DFT (PBEsol) gives the (11-20) surface of wurtzite AlP (space group P63mc) (7.7 Å film) a mean distance to the nearest neighbour of 2.328 Å, a distance between the film's outermost nuclei of 6.163 Å and a shortest distance between two atoms of 2.306 Å.

DFT (PBE) predicts that the (11-20) surface of W2CO (space group P3m1) (5.9 Å film) has a density of states within about 0.2 eV of the Fermi level of 0.395 states/eV per atom.

HSE06@PBE gives Mo<sub>2</sub>S<sub>3</sub>Te (space group Cm) a calculated band gap of 1.26 eV.

DFT (PBEsol) predicts that a neutral S vacancy in BaNCSCl (space group P21/m) (30-atom cell) has a mean outward shift of the defect site's first shell of neighbours of -0.226 Å and a largest shift of a host atom of 0.672 Å.

WC gives an isolated sheet of BiSb<sub>2</sub>ScTe<sub>6</sub> (remark: doubtful) an ionization potential of 4.85 eV.

DFT (PBE) predicts that BaHfAl4 (space group F-43m) has a density of states within about 0.4 eV of the Fermi level of 0.600 states/eV per atom.

DFT-LDA gives NiPdSi<sub>2</sub> (010) (space group P2<sub>1</sub>/m) (slab thickness = 10.1 Å) a surface energy of 1.94 J/m².

Experiment gives InP (F-43m) a band gap of 1.34 eV (zinc blende, 300 K). HSE06@PBE predicts that zinc-blende indium phosphide has a calculated band gap of 1.36 eV.